Task: estimate the r2SCAN result for cubic Be (Im-3m).
Answer: bare intraband plasma frequency ħω_p 7.54 eV, first (lowest) plasmon energy 19.01 eV, solar-weighted absorptance of an optically thick sample 39 %, fraction of daylight transmitted by a 10-nm-thick film 38 % and avg. Im ε_inter for λ from 800 to 2500 nm 8.9

Q: What does r2SCAN give for monoclinic Nb2V3W2 (C2/m)?
A: The bare intraband plasma frequency ħω_p is 5.22 eV, the lowest bare plasma energy over all polarisations is 4.81 eV, the first (lowest) plasmon energy is 10.72 eV, the negative of the ratio of the real to the imaginary part of the permittivity at 633 nm is 0.13, the solar-weighted absorptance of an optically thick sample is 33 % and the fraction of daylight transmitted by a 10-nm-thick film is 17 %.

Task: estimate the r2SCAN result for orthorhombic Y2Co2In (Immm).
Answer: bare intraband plasma frequency ħω_p 3.32 eV, lowest bare plasma energy over all polarisations 3.07 eV, first (lowest) plasmon energy 13.20 eV, negative of the ratio of the real to the imaginary part of the permittivity at 633 nm 0.10, solar-weighted absorptance of an optically thick sample 43 % and fraction of daylight transmitted by a 10-nm-thick film 26 %

Q: What does r2SCAN give for La2MgIr4P3 (P-4m2)?
A: The bare intraband plasma frequency ħω_p is 2.98 eV, the lowest bare plasma energy over all polarisations is 2.85 eV, the first (lowest) plasmon energy is 16.45 eV, the solar-weighted absorptance of an optically thick sample is 52 %, the fraction of daylight transmitted by a 10-nm-thick film is 26 % and the width of the photon-energy range with hyperbolic dispersion is 0.00 eV.